First-principles data

| crystal | space group | theory | result |
|---|---|---|---|
| MgHf2Rh5B2 | P4/mbm, No. 127 | DFT (PBE) | E_f -0.80 eV/atom |
| AgOsF6 | R-3, No. 148 | r2SCAN meta-GGA | magnetic moment per atom 0.00 μB/atom |
| Cu5Pd2O8 | C2/m, No. 12 | r2SCAN meta-GGA | largest atomic magnetic moment 0.66 μ_B; spontaneous magnetization 0.06 T; absolute spin polarisation at the Fermi level 94 %; energy gain of the FM state over the most stable alternative spin configuration -20.2 meV per magnetic atom |
| Ta2NiB6 | P6mm | r2SCAN meta-GGA | volume per atom 8.9 Å³/atom |